Within DFT (r2SCAN), LiTiTa3N5 (Pmm2) is found to have an E_form of -1.45 eV per atom.
KFeGe3O8 (P-1) was studied in r²SCAN+U, where its E_form equals -1.90 eV per atom.
Within r²SCAN+rVV10, SrY2Te4 (Pnma) is found to have an E_form of -1.79 eV per atom.
Y7In3O2 (Cmmm) was studied in DFT (r2SCAN), where its E_form equals -1.40 eV per atom.
Within DFT (r2SCAN), CaRe2O8 (P-3m1) is found to have an E_form of -2.16 eV per atom.
Within DFT (r2SCAN), Li2BeSiSe4 (Pc) is found to have an E_form of -1.00 eV per atom.
Ag2CuPS4 (I-42m) was studied in hybrid DFT (HSE06), where its E_form equals -0.27 eV per atom.
Within r²SCAN+rVV10, Rb5Ag42 (P4/mmm) is found to have an E_form of 0.03 eV per atom.
Within r²SCAN+rVV10, ScBO (P-3m1) is found to have an E_form of -2.15 eV per atom.
Cs24Sn7As2Te23 (P1) was studied in HSEsol, where its E_form equals -0.96 eV per atom.
Within HSE06+D3, ScClF2 (Cmmm) is found to have an E_form of -3.56 eV per atom.
Within DFT (r2SCAN), ZrCuAs2 (P4/nmm) is found to have an E_form of -0.68 eV per atom.